Computed values

When a surface O atom (bonded to H and Si, and to Al of the adsorbate; level with the adsorbate-free surface's top heavy atom) beside intact adsorbed Al(OiPr)3 on silanol-terminated SiO2 (α-cristobalite, (101) face) with 4.9 single ≡Si–OH sites per nm² (at a coverage of 0.61/nm²) is calculated with PBEsol ΔSCF on r²SCAN+rVV10 geometries (remark: its lab check passed, but had no case like this), the O 1s core-level binding energy (CLBE, from the surface's pre-adsorption vacuum level, aligned to one measured peak) is 539.71 eV and the ΔBE(O 1s) vs. the substrate peak is 1.77 eV. We ran HSE06 ΔSCF on r²SCAN+rVV10 geometries on a surface O atom (bonded to 2 Al, and to O of the adsorbate; level with the adsorbate-free surface's top heavy atom) beside adsorbed atomic O on clean amorphous Al2O3 surface (at a coverage of 0.90/nm²) (remark: one small patch, and a learned potential made the glass; less sure, as electrons probably drifted into a level that the hole pulls down) and found that its O 1s core-level binding energy (CLBE, from the surface's pre-adsorption vacuum level, aligned to one measured peak) is 538.11 eV and its ΔBE(O 1s) vs. the substrate peak is 1.28 eV. When an O atom (in ClMoO2; bonded to Mo, and to Hf of the surface; O-Mo 1.72 Å, O-surface Hf 2.29 Å) of the adsorbed product of the step MoO2Cl2 → MoO2Cl* + Cl* on clean monoclinic HfO2(-111) surface (at a coverage of 0.76/nm²) is calculated with r²SCAN ΔSCF on r²SCAN+rVV10 geometries (remark: its lab check passed, but had no case like this; the product may have lower forms), the O 1s core-level binding energy (CLBE, from the surface's pre-adsorption vacuum level, aligned to one measured peak) is 536.96 eV, the ΔBE(O 1s) vs. the substrate peak is 1.48 eV, the initial-state O 1s chemical shift referenced to the substrate signal is 1.72 eV and the final-state (screening) contribution to the O 1s binding energy shift from the substrate line is -0.24 eV.